Task: estimate the r2SCAN+rVV10 result for a sheet of AgBP2S6 [C2] (1 layer).
Answer: valence band maximum below the vacuum level 5.91 eV

Task: estimate the DFT (PBE) result for the (100) tetragonal hafnium oxide surface (slab thickness = 7.2 Å).
Answer: valence band maximum below the vacuum level 5.83 eV

Task: estimate the HSE06@PBE result for the (112̄0) trigonal ordered CdS₀.₅Se₀.₅ surface [P3m1, no. 156] (slab thickness = 4.3 Å).
Answer: valence band maximum below the vacuum level 6.66 eV

Task: estimate the vdW-DF-cx result for the (111) cubic cesium hexabromostannate surface (slab thickness = 18.7 Å).
Answer: valence band maximum below the vacuum level 6.01 eV

Task: estimate the PBE+D3(BJ) result for a 2D sheet of rhombohedral cadmium chloride (CdCl₂) [R3̄m, no. 166] (thickness of 4 layers).
Answer: valence band maximum below the vacuum level 7.94 eV

Task: estimate the DFT (PBEsol) result for the (100) tetragonal Sr₂TiSnO₆ surface [I4/m, no. 87] (slab thickness = 8.4 Å).
Answer: valence band maximum below the vacuum level 6.25 eV

Q: What does DFT (PBEsol) give for the (112̄0) trigonal Ga₃PAsSb surface [P3m1, no. 156] (slab thickness = 6.1 Å)?
A: The valence band maximum below the vacuum level is 5.00 eV.

Q: What does DFT (PBEsol) give for the (110) orthorhombic ordered PbTe₀.₅Se₀.₅ surface [Pmc2₁, no. 26] (slab thickness = 12.9 Å)?
A: The valence band maximum below the vacuum level is 4.56 eV.

Q: What does PBE0@PBE give for a 2D sheet of monoclinic In₄TeSe₂S [Pm, no. 6] (layer number N = 1) (remark: doubtful)?
A: The valence band maximum below the vacuum level is 6.65 eV.

Q: What does HSE06@PBE give for a 2D sheet of monoclinic Li₂Mo₆P₃Cl₃ [Pm, no. 6] (layer number N = 1) (remark: doubtful)?
A: The valence band maximum below the vacuum level is 4.00 eV.

Task: estimate the r2SCAN+D3(BJ) result for the (110) zinc blende tin carbide surface [F4̄3m, no. 216] (H-passivated thin film, t = 9.0 Å).
Answer: valence band maximum below the vacuum level 4.68 eV

Q: What does DFT (PBEsol) give for a sheet of BiSbOS2 (remark: doubtful)?
A: The valence band maximum below the vacuum level is 4.88 eV.